{"compound": "GaN(000-1) with adsorbed H", "system": "reaction NH2(g) + H* → NH3(g) (abstraction by a radical) at a surface N atom, θ_H = 0.75 ML, cell area 1.05 nm²", "method": "rev-vdW-DF2//r²SCAN+rVV10", "remark": "not checked against measurements", "adsorption energy before reaction (negative if bound) [eV]": -0.44, "reaction energy (from the separated reactants to the separated products) [eV]": -0.22, "reaction energy (from the separated reactants to the adsorbed products, before desorption) [eV]": -0.65, "desorption energy of the gaseous product [eV]": 0.44}
{"compound": "adsorbate-free GaAs(110)", "system": "reaction AsH2C(CH3)3(g) → AsHC(CH3)3* + H* (dissociative adsorption; AsHC(CH3)3 goes to the Ga atom and H to the As atom) at two top atoms that face each other across a trough (bare Ga and bare As), surface cell area 1.35 nm²", "method": "ωB97M-V//r²SCAN+rVV10", "remark": "not checked against measurements", "adsorption energy before reaction (negative if bound) [eV]": -1.05, "reaction energy (from the separated reactants to the product) [eV]": -0.51}